First-principles data

Au2CdSiSe4 [I-42m] | DFT-HSE06 | calculated electronic band gap: 0.46 eV
In2B4PSb5 [P3m1] | HSEsol | calculated electronic band gap: 0.00 eV
Ir₈Ge [I4/mmm] | DFT-r2SCAN | calculated electronic band gap: 0.00 eV
SnPb₂S₃ [Pmmn], +0.5% biaxial strain parallel to (001) | GW (G0W0@r2SCAN) | calculated electronic band gap: 1.22 eV